Simulation summary

Task: estimate the r²SCAN result for AuCuTe2Se2 (P2/c).
Answer: principal EFG component V_zz at the Cu site -1.25 ×10²¹ V/m², (V_xx − V_yy)/V_zz at the Cu site 0.58, abs(C_Q) for Cu 6.67 MHz, Cu NQR frequency ν_NQR (highest line) 3.52 MHz, principal EFG component V_zz at the Te site 60.1 ×10²¹ V/m² and (V_xx − V_yy)/V_zz at the Te site 0.93

Task: estimate the r²SCAN result for Ga2AuNb3 (Cmmm).
Answer: principal EFG component V_zz at the Ga site -8.86 ×10²¹ V/m², (V_xx − V_yy)/V_zz at the Ga site 0.13, abs(C_Q) for Ga 36.7 MHz and Ga NQR frequency ν_NQR (highest line) 18.4 MHz

Q: What does r²SCAN+U+rVV10 give for CuCs4Sb2Br12 (C2/m)?
A: The principal EFG component V_zz at the Cu site is -2.29 ×10²¹ V/m², the (V_xx − V_yy)/V_zz at the Cu site is 0.05, the abs(C_Q) for Cu is 12.2 MHz, the Cu NQR frequency ν_NQR (highest line) is 6.09 MHz, the principal EFG component V_zz at the Sb site is -3.31 ×10²¹ V/m² and the (V_xx − V_yy)/V_zz at the Sb site is 0.42.

Task: estimate the r²SCAN result for Mg2LaH7 (P41212).
Answer: principal EFG component V_zz at the La site 4.54 ×10²¹ V/m², (V_xx − V_yy)/V_zz at the La site 0.63, abs(C_Q) for La 22.6 MHz, La NQR frequency ν_NQR (highest line) 4.65 MHz, principal EFG component V_zz at the Mg site -0.50 ×10²¹ V/m² and (V_xx − V_yy)/V_zz at the Mg site 0.76

Task: estimate the r²SCAN result for Zr3HfO8 (P1).
Answer: principal EFG component V_zz at the Hf site 10.1 ×10²¹ V/m², (V_xx − V_yy)/V_zz at the Hf site 0.90, abs(C_Q) for Hf 821 MHz and Hf NQR frequency ν_NQR (highest line) 161 MHz

Task: estimate the r²SCAN result for Sc4SnGeC (Cmcm).
Answer: principal EFG component V_zz at the Sn site -6.17 ×10²¹ V/m², (V_xx − V_yy)/V_zz at the Sn site 0.03, principal EFG component V_zz at the Ge site -4.41 ×10²¹ V/m², (V_xx − V_yy)/V_zz at the Ge site 0.03, abs(C_Q) for Ge 20.9 MHz and Ge NQR frequency ν_NQR (highest line) 3.49 MHz

Q: What does r²SCAN give for Mo5As4 (I4/m)?
A: The principal EFG component V_zz at the As site is -12.2 ×10²¹ V/m², the (V_xx − V_yy)/V_zz at the As site is 0.80, the abs(C_Q) for As is 91.8 MHz and the As NQR frequency ν_NQR (highest line) is 50.6 MHz.

Task: estimate the r²SCAN+U result for MnSr2Si2O7 melilite.
Answer: principal EFG component V_zz at the Sr site -6.04 ×10²¹ V/m², (V_xx − V_yy)/V_zz at the Sr site 0.30, abs(C_Q) for Sr 44.6 MHz, Sr NQR frequency ν_NQR (highest line) 7.37 MHz, principal EFG component V_zz at the Mn site 3.49 ×10²¹ V/m² and (V_xx − V_yy)/V_zz at the Mn site 0.00